## ordered ZrNb0.5Ta0.5N2 in Pmm2
PBEsol results
remark: without LO-TO splitting
ω_max(Γ): 668 1/cm

## SrNiSeO6 in P312
HSE06 results
remark: without LO-TO splitting
ω_max(Γ): 749 1/cm

## MAX-phase Zr2InN
HSE06 results
remark: without LO-TO splitting
ω_max(Γ): 529 1/cm

## BeCuInSe3 in Cm
PBEsol results
remark: without LO-TO splitting
ω_max(Γ): 509 1/cm

## MgYSn2 in P4/mmm, [001], [110] shear strain component = +2.25%
PBEsol results
remark: without LO-TO splitting
ω_max(Γ): 212 1/cm

## BaSr2Tl3S3Cl3 in Cm
PBEsol results
remark: without LO-TO splitting
ω_max(Γ): 218 1/cm

## ordered Mg0.2Cd0.8S0.4Se0.6 in R3m
r2SCAN results
remark: without LO-TO splitting
ω_max(Γ): 322 1/cm

## HfSeH2 in Pmn21, -1% uniaxial strain along [100]
PBEsol results
remark: without LO-TO splitting
ω_max(Γ): 1437 1/cm

## Be3CdTe4 in P-43m
WC results
remark: without LO-TO splitting
ω_max(Γ): 478 1/cm

## Be2CdZn2S5 in R3m, +3% biaxial strain in the (11-20) plane
r2SCAN results
remark: without LO-TO splitting
ω_max(Γ): 601 1/cm

## RuPt in P4/mmm, +2.25% shear strain between [100] and [001]
vdW-DF-cx results
remark: without LO-TO splitting
ω_max(Γ): 214 1/cm

## Cs2SeI4 in I4/mmm, (001) biaxial strain, ε = -3%
r²SCAN+D4 results
remark: without LO-TO splitting
ω_max(Γ): 143 1/cm

## LiYAuGa in F-43m
MACE-MPA-0 (machine-learned potential) results
remark: without LO-TO splitting
ω_max(Γ): 325 1/cm

## IrPdCuGa in F-43m, (001) biaxial strain, ε = +1%
r2SCAN results
remark: without LO-TO splitting
ω_max(Γ): 210 1/cm

## YGe3 in Pm-3m
PET-OMAD-S (machine-learned potential) results
remark: without LO-TO splitting
ω_max(Γ): 197 1/cm

## ordered W0.8Mo0.2 in Fmmm, under uniaxial strain of +2.4% in the [010] direction
PET-OMAD-S (machine-learned potential) results
remark: without LO-TO splitting
ω_max(Γ): 230 1/cm